Relaxed structures from a DFT study of one S atom on free-standing graphene with a six-atom hole (one ring) whose 6 rim atoms each carry one H

They can include metastable forms, forms that only their symmetry keeps from distorting, and reference structures, such as a clean host or a free molecule. Many lattices were held, and may come from another functional. Learned potentials proposed many of the starting structures, and made any amorphous part.

A sheet (66 C, 6 H and 1 S atoms), relaxed in r2SCAN+rVV10:
73
Lattice="14.7365 0 0 -7.3683 12.7622 0 0 0 14" pbc="T T F"
H 12.777 1.221 6.008
H 5.407 11.547 6.004
C 10.97 0.686 7.012
C 12.32 1.315 7.01
C 4.953 11.449 7.007
C 3.602 12.078 7.012
C 9.787 1.421 7.135
C 2.42 11.342 7.134
C 8.567 0.707 7.193
C 1.199 12.055 7.193
C 7.353 1.421 7.299
H 0.022 1.805 7.331
C 7.37 2.836 7.346
C 9.821 2.825 7.268
C 12.308 2.797 7.34
C 8.608 3.537 7.348
C 1.241 9.225 7.347
C 0.004 9.926 7.347
C 2.456 9.937 7.266
C 4.944 9.966 7.333
H 7.394 10.956 7.313
C -0.014 11.342 7.299
C 6.135 0.709 7.359
C 4.915 1.423 7.422
C 4.92 2.841 7.431
C 0.024 2.883 7.387
C -1.212 3.533 7.405
C 6.15 3.55 7.41
C 11.092 3.5 7.357
C 1.229 3.557 7.445
C 11.077 4.937 7.435
C 6.151 4.964 7.443
C 8.607 4.957 7.423
C 7.385 5.665 7.45
C 9.847 5.653 7.445
C 2.478 7.109 7.443
C -1.215 7.799 7.444
C 1.24 7.805 7.422
C 3.711 7.826 7.431
C -1.216 9.213 7.411
C 6.156 9.23 7.398
C 8.598 9.206 7.44
C 3.723 9.262 7.353
C -2.446 9.922 7.43
C 7.396 9.879 7.376
C -2.453 11.339 7.422
C -1.232 12.054 7.359
C 3.688 0.721 7.472
H 1.569 0.915 7.549
C 2.505 1.449 7.501
C 2.481 2.834 7.468
C 3.7 3.555 7.455
C -1.217 4.96 7.458
C 1.243 4.979 7.465
C 3.701 4.975 7.461
C -2.443 5.659 7.46
C 0.013 5.673 7.466
C 2.474 5.692 7.466
C 4.925 5.678 7.461
C -2.445 7.085 7.462
C 0.016 7.096 7.45
C 4.925 7.103 7.457
C 7.381 7.089 7.463
C 9.841 7.071 7.466
C -3.666 7.787 7.461
C 6.153 7.803 7.453
C 8.613 7.782 7.463
C -3.666 9.208 7.454
C -4.885 9.929 7.464
C -4.862 11.312 7.499
H -5.798 11.846 7.545
C -3.679 12.041 7.471
S 13.278 0 7.996

A sheet (66 C, 6 H and 1 S atoms), relaxed in r2SCAN+rVV10:
73
Lattice="14.7365 0 0 -7.3683 12.7622 0 0 0 14" pbc="T T F"
H 5.79 11.862 5.746
C 6.144 7.791 5.834
C 6.152 9.208 5.802
C 8.589 9.207 5.848
C 4.897 9.931 5.808
C 7.368 9.869 5.8
H 7.369 10.947 5.776
C 4.861 11.316 5.802
C 6.142 0.71 5.888
C 8.589 0.704 5.863
C 11.043 0.718 5.94
C 4.918 1.425 5.929
C 7.366 1.415 5.863
C 9.819 1.418 5.899
C 4.918 2.839 5.923
C 7.369 2.839 5.866
C 9.822 2.835 5.94
C 6.149 3.548 5.878
C 8.594 3.547 5.897
C 6.148 4.963 5.872
C 8.597 4.959 5.912
C 4.917 5.676 5.889
C 7.373 5.667 5.874
C 4.912 7.084 5.865
C 7.371 7.088 5.859
C 9.83 7.087 5.945
C 3.679 7.791 5.886
C 8.6 7.792 5.878
C -3.68 9.215 5.936
C 1.221 9.206 5.922
C 3.675 9.212 5.855
C -4.9 9.93 5.89
C -2.456 9.925 5.947
C -0.005 9.919 5.931
C 2.451 9.92 5.876
C -4.864 11.321 5.903
C -2.452 11.34 5.941
C -0.005 11.343 5.901
C 2.447 11.337 5.869
H -5.794 11.865 5.858
C 3.676 12.04 5.865
C -1.225 12.052 5.913
C 1.22 12.052 5.876
C 3.684 0.726 6.017
C 3.699 3.553 5.99
C 3.69 4.968 5.96
C 2.464 5.671 6.017
C 9.832 5.669 5.977
C -2.457 7.091 6.042
C 2.459 7.085 5.957
C -3.683 7.795 5.97
C -1.227 7.798 6.025
C 1.223 7.796 5.976
C -1.225 9.214 5.964
C -3.684 12.04 5.96
C 12.223 1.442 6.123
C 2.478 2.844 6.138
C 11.041 3.542 6.061
C 11.048 4.967 6.079
C -2.457 5.679 6.137
C -0.003 7.087 6.053
C 2.515 1.445 6.179
H 0.001 1.819 6.198
C 12.242 2.817 6.197
C 1.241 4.955 6.162
C -0.012 5.671 6.178
H 13.14 0.897 6.292
C 1.265 3.569 6.259
C -1.231 4.993 6.275
H 1.597 0.905 6.356
C -1.26 3.554 6.534
C 0.035 2.841 6.551
S -0.613 3.039 8.254

A sheet (66 C, 6 H and 1 S atoms), relaxed in r2SCAN+rVV10:
73
Lattice="14.7365 0 0 -7.3683 12.7622 0 0 0 14" pbc="T T F"
H -0.002 1.917 5.77
C 3.683 0.723 6.304
C 6.144 0.707 6.298
C 8.592 0.707 6.305
C 11.053 0.723 6.33
C 2.501 1.446 6.304
C 4.917 1.422 6.295
C 7.368 1.415 6.295
C 9.819 1.423 6.307
C 12.235 1.446 6.329
C 2.479 2.841 6.314
C 4.917 2.838 6.297
C 7.368 2.839 6.297
C 9.817 2.839 6.3
C 12.256 2.842 6.315
C 6.146 3.548 6.304
C 8.588 3.548 6.303
C 3.699 3.553 6.312
C 11.035 3.553 6.308
C 3.691 4.969 6.345
C 6.144 4.963 6.327
C 8.59 4.963 6.322
C 11.043 4.97 6.33
C -2.467 5.67 6.348
C 4.914 5.675 6.348
C 7.366 5.669 6.338
C 9.819 5.676 6.335
C -1.226 9.205 6.343
C -2.456 9.921 6.344
C -0.001 9.915 6.338
C -2.452 11.337 6.327
C -0.001 11.34 6.321
C 2.45 11.337 6.346
C -3.683 12.039 6.332
C -1.225 12.051 6.311
C 1.223 12.05 6.321
H 1.559 0.925 6.351
H 13.177 0.926 6.384
C -0.004 2.781 6.441
C 1.245 3.55 6.38
C -1.251 3.553 6.362
C -1.238 4.953 6.359
C 1.233 4.955 6.376
C -0.001 5.662 6.36
C 2.463 5.67 6.367
C -2.462 7.083 6.352
C -0.001 7.077 6.355
C 2.459 7.083 6.368
C 4.911 7.087 6.371
C 7.367 7.09 6.369
C 9.822 7.087 6.356
C -3.686 7.793 6.357
C -1.229 7.792 6.351
C 1.226 7.791 6.361
C 3.682 7.793 6.376
C 6.14 7.794 6.386
C 8.593 7.795 6.376
C -3.68 9.213 6.362
C 1.223 9.205 6.353
C 3.677 9.212 6.382
C 6.149 9.209 6.42
C 8.584 9.209 6.407
C -4.901 9.931 6.385
C 2.453 9.921 6.361
C 4.897 9.93 6.408
C 7.367 9.872 6.443
C -4.866 11.318 6.372
C 4.863 11.317 6.403
H -5.797 11.861 6.395
H 5.794 11.86 6.433
C 3.681 12.039 6.36
H 7.367 10.949 6.49
S 0.034 2.35 8.23

A sheet (66 C, 6 H and 1 S atoms, net moment 1.8 μB), relaxed in r2SCAN+rVV10:
73
Lattice="14.7365 0 0 -7.3683 12.7622 0 0 0 14" pbc="T T F"
H 1.565 0.907 5.935
C 2.499 1.445 5.947
C -4.87 11.319 5.949
H -5.804 11.858 5.944
C 3.685 0.723 5.966
C 6.143 0.709 6.004
C 8.591 0.708 6.012
C 11.05 0.722 5.992
H 13.169 0.904 5.985
C 4.915 1.422 5.991
C 7.366 1.416 6.012
C 9.818 1.422 6.005
C 12.235 1.444 5.979
H 0 1.81 5.957
C 2.467 2.833 5.97
C 4.913 2.837 5.999
C 7.367 2.839 6.013
C 9.822 2.837 6.005
C 12.267 2.831 5.984
C -0.001 2.888 5.961
C 3.688 3.548 5.995
C 6.143 3.548 6.011
C 8.59 3.548 6.012
C 11.045 3.547 5.999
C -1.219 3.555 5.981
C 1.217 3.555 5.974
C -1.229 4.969 5.999
C 1.226 4.969 5.999
C 3.685 4.968 6.008
C 6.141 4.961 6.013
C 8.592 4.961 6.01
C 11.05 4.967 6.003
C -2.461 5.676 6.005
C -0.002 5.675 6.006
C 2.457 5.677 6.01
C 4.909 5.673 6.013
C 7.366 5.667 6.011
C 9.824 5.673 6.006
C -2.459 7.089 6.008
C -0.001 7.095 6.017
C 2.456 7.089 6.019
C 4.908 7.086 6.013
C 7.367 7.088 6.002
C 9.825 7.086 6
C -3.685 7.795 6
C -1.228 7.802 6.014
C 1.223 7.801 6.022
C 3.68 7.795 6.017
C 6.139 7.793 6.001
C 8.594 7.793 5.992
C -3.68 9.215 5.989
C -1.226 9.215 6.013
C 1.222 9.215 6.024
C 3.677 9.215 6.012
C 6.148 9.207 5.982
C 8.584 9.207 5.972
C -4.902 9.931 5.967
C -2.457 9.926 5.998
C -0.003 9.923 6.02
C 2.452 9.926 6.019
C 4.898 9.93 5.988
C 7.366 9.873 5.96
H 7.365 10.951 5.956
C -2.453 11.34 5.99
C -0.001 11.346 6.016
C 2.45 11.34 6.013
C 4.867 11.318 5.973
H 5.801 11.856 5.956
C -3.685 12.041 5.965
C 3.68 12.039 5.994
C -1.226 12.054 6.005
C 1.222 12.054 6.016
S -7.353 12.757 8.065

A sheet (66 C, 6 H and 1 S atoms), relaxed in r2SCAN+rVV10:
73
Lattice="14.7365 0 0 -7.3683 12.7622 0 0 0 14" pbc="T T F"
H 5.788 11.87 5.819
C 11.042 0.738 5.933
C 9.81 1.436 5.936
H 0.021 1.841 5.904
C 9.815 2.851 5.931
C 8.582 3.561 5.933
C 11.041 3.561 5.94
C 6.133 4.973 5.946
C 8.585 4.974 5.92
C 7.359 5.679 5.913
C 9.819 5.687 5.933
C 4.9 7.097 5.934
C 7.361 7.102 5.894
C 9.821 7.1 5.938
C 6.133 7.805 5.896
C 8.589 7.807 5.901
C 3.671 9.229 5.949
C 6.144 9.222 5.882
C 8.582 9.224 5.898
C 4.892 9.945 5.898
C 7.363 9.887 5.885
H 7.365 10.965 5.908
C 4.857 11.331 5.877
H -5.785 11.883 5.942
C 3.673 12.055 5.925
C 8.579 0.723 5.969
H 13.161 0.92 6.013
C 7.353 1.429 5.99
C 12.228 1.459 5.96
C 12.265 2.846 5.957
C 0.004 2.911 6.043
C 7.358 2.852 5.966
C -1.221 3.57 6.011
C 6.133 3.559 5.992
C -1.233 4.984 6.047
C 3.674 4.977 6.023
C 11.044 4.981 5.958
C -2.466 5.69 6.008
C 4.899 5.683 5.958
C -2.464 7.103 6.019
C 2.452 7.105 6.03
C -3.688 7.808 5.989
C -1.232 7.816 6.044
C 1.219 7.817 6.044
C 3.675 7.809 5.969
C -3.683 9.228 6.019
C 1.217 9.23 6.028
C -4.901 9.946 5.965
C 2.448 9.94 5.984
C -4.864 11.332 6.025
C 2.443 11.355 5.969
C 1.214 12.069 5.998
C 6.127 0.721 6.059
C 4.895 1.436 6.132
C 4.904 2.85 6.083
C 3.678 3.554 6.1
C 1.222 4.99 6.129
C -0.006 5.69 6.077
C 2.453 5.693 6.073
C -0.006 7.111 6.055
C -1.23 9.23 6.057
C -2.462 9.94 6.072
C -0.006 9.938 6.053
C -2.457 11.355 6.142
C -0.007 11.362 6.053
C -1.231 12.068 6.101
C 1.217 3.575 6.189
C -3.688 12.055 6.205
C 3.675 0.736 6.335
C 2.461 2.855 6.303
C 2.516 1.487 6.643
S 1.215 0.83 7.663
H -5.401 12.605 8.181

A sheet (66 C, 6 H and 1 S atoms), relaxed in r2SCAN+rVV10:
73
Lattice="14.7365 0 0 -7.3683 12.7622 0 0 0 14" pbc="T T F"
H -5.004 11.504 5.36
H 7.308 10.923 6.478
C -4.916 11.461 6.457
C 7.323 9.862 6.675
C -1.255 9.227 6.848
C 6.12 9.196 6.8
C 8.562 9.227 6.798
C -3.743 9.263 6.846
C -2.47 9.944 6.802
C 4.872 9.924 6.832
C -4.961 9.963 6.784
C -2.432 11.353 6.819
C -3.627 12.096 6.831
C -0.033 7.096 6.931
C 2.427 7.08 6.921
C 4.877 7.066 6.949
C -3.727 7.827 6.933
C -1.255 7.805 6.903
C 1.202 7.796 6.896
C 3.65 7.783 6.896
C 6.108 7.778 6.917
C 8.567 7.803 6.933
C 1.204 9.211 6.872
C 3.652 9.203 6.857
C -0.017 9.926 6.865
C 2.434 9.92 6.873
C 0.002 11.342 6.908
C 2.443 11.339 6.908
C 4.854 11.308 6.896
H 5.793 11.836 6.945
C 3.672 12.041 6.934
C -1.213 12.056 6.929
C 1.223 12.054 6.944
C 6.155 0.705 7.029
C 8.59 0.707 7.009
C 11.039 0.72 7.014
H 13.161 0.927 6.997
C 7.37 1.419 7.048
C 9.811 1.422 7.045
C 3.639 4.932 7.043
C 1.198 4.957 7.045
C -2.49 5.695 7.023
C -0.029 5.673 7.009
C 2.425 5.655 6.993
C 4.873 5.65 7.022
C 7.335 5.665 7.041
C -2.496 7.111 6.951
C 7.339 7.087 6.965
C 9.794 7.105 6.983
S -6.165 12.753 7.028
C 3.743 0.664 7.144
C 4.937 1.407 7.146
C 12.221 1.454 7.053
C 7.349 2.834 7.097
C 9.801 2.841 7.086
C 12.238 2.837 7.127
C 3.625 3.498 7.133
C 6.112 3.535 7.12
C 8.571 3.55 7.091
C 11.018 3.557 7.106
C -1.262 4.984 7.054
C 6.112 4.955 7.068
C 8.568 4.965 7.073
C 11.017 4.978 7.073
C 9.796 5.68 7.051
C 2.404 2.796 7.201
C 4.896 2.817 7.17
C 1.194 3.532 7.182
C -1.249 3.564 7.167
C -0.05 2.899 7.299
C 2.459 1.3 7.54
H -0.066 1.838 7.492
H 2.405 1.271 8.64

A sheet (66 C, 6 H and 1 S atoms), relaxed in r2SCAN+rVV10:
73
Lattice="14.7365 0 0 -7.3683 12.7622 0 0 0 14" pbc="T T F"
H 5.806 11.842 5.836
C 8.596 0.696 5.93
C 11.058 0.712 5.888
H 13.178 0.897 5.926
C 7.37 1.403 5.948
C 9.826 1.41 5.895
C 12.244 1.435 5.895
H 0.03 1.814 5.925
C 7.373 2.826 5.936
C 9.83 2.825 5.891
C 12.279 2.822 5.9
C 8.597 3.535 5.905
C 11.055 3.537 5.898
C 8.6 4.949 5.91
C 11.058 4.957 5.932
C 7.373 5.653 5.922
C 9.833 5.661 5.924
C 7.376 7.076 5.92
C 9.835 7.075 5.946
C 6.148 7.778 5.929
C 8.604 7.782 5.927
C 6.159 9.195 5.928
C 8.597 9.199 5.94
C 4.907 9.918 5.927
C 7.377 9.861 5.948
C 2.46 11.329 5.95
C 4.873 11.304 5.885
H -5.764 11.862 5.869
C 3.69 12.028 5.904
C 6.147 0.695 6.009
C 0.013 2.887 6.015
C -1.206 3.547 5.962
C 6.148 3.533 5.981
C 3.688 4.947 6.05
C 6.148 4.947 5.955
C -1.22 4.961 6.016
C -2.452 5.666 5.985
C 4.913 5.654 5.981
C -2.45 7.078 6.011
C 2.467 7.077 6.048
C 4.915 7.07 5.963
C -3.675 7.783 5.996
C -1.216 7.789 6.036
C 1.234 7.789 6.049
C 3.69 7.781 5.994
C -3.67 9.204 6.032
C -1.214 9.203 6.045
C 1.233 9.203 6.023
C 3.687 9.202 5.968
C -4.888 9.922 5.99
C 0.01 9.911 6.036
C 2.463 9.913 5.982
H 7.378 10.939 6.001
C -4.847 11.312 6.016
C 0.01 11.334 6.021
C 1.231 12.042 5.965
C 4.915 1.409 6.084
C 4.92 2.824 6.069
C 3.69 3.522 6.119
C 1.236 4.959 6.136
C 0.009 5.662 6.068
C 2.467 5.664 6.095
C 0.009 7.084 6.052
C -2.444 9.913 6.063
C -2.437 11.327 6.112
C -1.213 12.042 6.06
C 1.227 3.542 6.195
C -3.665 12.03 6.166
C 3.701 0.705 6.282
C 2.473 2.815 6.32
C 2.543 1.436 6.624
S 1.325 0.63 7.641
H 0.844 1.773 8.164
